Simulation summary

We ran r²SCAN on Cs2NaAlCl6 in Fm-3m (remark: doubtful) and found that its hole effective mass (harmonic mean over directions) is 1.734 m₀.
When MnP-type NiSi (-2.4% biaxial strain parallel to (010)) is calculated with GGA-PBE, the electronic DOS in a window of about ±0.2 eV centered on the Fermi energy is 0.240 states/eV per atom.
When Cd4ZnHgTe6 in Pm (+2.25% uniaxial strain along [010]) is calculated with r²SCAN, the longest Te–neighbour distance in the first coordination sphere is 2.867 Å and the avg. transverse strain ε_T is -0.744 %.
We ran GGA-PBE on LaZnSbS in P4/nmm and found that its lowest zone-centre optic mode frequency (negative when imaginary) is 43.97 cm^-1.